Calculated properties

Q: What does r2SCAN+U give for CeFeO$_8$P$_2$ (space group P$\bar{3}$, trigonal)?
A: The P–O nearest-neighbor distance is 1.53 Å, the Fe–O nearest-neighbor distance is 1.99 Å and the Ce–O nearest-neighbor distance is 2.60 Å.

Q: What does r2SCAN meta-GGA give for Sc2PdAuGa4 (space group Amm2)?
A: The shortest Ga–Ga distance is 2.53 Å, the Pd–Ga nearest-neighbor distance is 2.55 Å, the Au–Ga nearest-neighbor distance is 2.60 Å, the Sc–Pd nearest-neighbor distance is 2.82 Å and the Sc–Au nearest-neighbor distance is 2.86 Å.

Task: estimate the r2SCAN meta-GGA result for Au$_2$Ca$_3$Pd$_2$ (space group C2/m, monoclinic).
Answer: shortest Pd–Pd distance 2.66 Å, Ca–Pd nearest-neighbor distance 2.78 Å and Pd–Au nearest-neighbor distance 2.87 Å

Q: What does r2SCAN meta-GGA give for ScTi2Ir9 (space group P4/mmm)?
A: The Ti–Ir nearest-neighbor distance is 2.69 Å, the shortest Ir–Ir distance is 2.71 Å and the Sc–Ir nearest-neighbor distance is 2.74 Å.

Q: What does r2SCAN+U give for Rb2AgCeBr6 (space group P21/c)?
A: The Ag–Br nearest-neighbor distance is 2.84 Å, the Ce–Br nearest-neighbor distance is 2.91 Å and the Rb–Br nearest-neighbor distance is 3.47 Å.

Q: What does r2SCAN meta-GGA give for CrNa$_2$Se$_3$ (space group C2/m, monoclinic)?
A: The Cr–Se nearest-neighbor distance is 2.53 Å and the Na–Se nearest-neighbor distance is 2.81 Å.

Q: What does r2SCAN meta-GGA give for Ce$_3$NpO$_8$ (space group R$\bar{3}$m, rhombohedral)?
A: The Np–O nearest-neighbor distance is 2.32 Å and the Ce–O nearest-neighbor distance is 2.35 Å.

Task: estimate the r2SCAN meta-GGA result for LaPdCrO6 (space group P-31c).
Answer: Cr–O nearest-neighbor distance 1.86 Å, Pd–O nearest-neighbor distance 1.97 Å and La–O nearest-neighbor distance 2.44 Å

Q: What does r2SCAN+U+rVV10 give for TlCdCo2Br8 (space group P-1)?
A: The Co–Br nearest-neighbor distance is 2.39 Å, the Cd–Br nearest-neighbor distance is 2.72 Å and the Tl–Br nearest-neighbor distance is 3.46 Å.

Q: What does r2SCAN meta-GGA give for EuPd2Si2 (space group I4/mmm)?
A: The shortest Si–Si distance is 2.42 Å, the Pd–Si nearest-neighbor distance is 2.47 Å and the Eu–Si nearest-neighbor distance is 3.23 Å.

Task: estimate the r2SCAN+rVV10 result for KNpSeTe (space group R3m, rhombohedral).
Answer: Np–Se nearest-neighbor distance 2.97 Å, Np–Te nearest-neighbor distance 3.16 Å and K–Se nearest-neighbor distance 3.35 Å

Task: estimate the r2SCAN meta-GGA result for Ga$_6$TaV$_5$ (space group P2/m, monoclinic).
Answer: shortest Ga–Ga distance 2.67 Å, shortest V–V distance 2.70 Å and Ta–V nearest-neighbor distance 2.74 Å

Task: estimate the r2SCAN+rVV10 result for RbLiAl2Cl8 (space group R-3).
Answer: Al–Cl nearest-neighbor distance 2.14 Å, Li–Cl nearest-neighbor distance 2.59 Å and Rb–Cl nearest-neighbor distance 3.59 Å

Q: What does r2SCAN+U give for CsBaFe3F12 (space group C2/c)?
A: The Fe–F nearest-neighbor distance is 1.87 Å, the Ba–F nearest-neighbor distance is 2.63 Å and the Cs–F nearest-neighbor distance is 3.16 Å.

Task: estimate the r2SCAN meta-GGA result for Cs$_3$O$_8$ScV$_2$ (space group P$\bar{3}$m1, trigonal).
Answer: V–O nearest-neighbor distance 1.66 Å, Sc–O nearest-neighbor distance 2.13 Å and Cs–O nearest-neighbor distance 2.94 Å

Task: estimate the r2SCAN meta-GGA result for GaIr$_2$Ti$_3$ (space group P4/mmm, tetragonal).
Answer: Ti–Ir nearest-neighbor distance 2.65 Å and Ti–Ga nearest-neighbor distance 2.87 Å